Computed values

- methylated amorphous SiO2 (a model of SiOCH), with 2.8 Si-CH3 and 1.4 OH per nm², (benzene)(1,3-cyclohexadiene)ruthenium adsorbed on a full inhibitor layer of bis(dimethylamino)dimethylsilane (bound by SiMe2(NMe2)2 + H* → SiC4H12N* + C2H7N; 0.7 per nm²), 1.45 nm² cell: r²SCAN+rVV10 (remark: one patch of a glass that a learned potential made; the slab may have a lower form) shortest H–Si distance between the molecule and the surface (H in the molecule, Si in the surface) 2.93 Å, height of the precursor Ru atom above the topmost heavy atom of the undisturbed layer 0.1 Å, net Bader charge on the adsorbed molecule 0.01 e